Calculated properties

formula	space group	system	method	remark	hole conductivity effective mass (directional harmonic mean) [m0]
Sc$_{3}$InAl$_{2}$N$_{6}$	Cm, No. 8	+1.5% equibiaxial strain in (001), other strain components zero	PBEsol	doubtful	0.615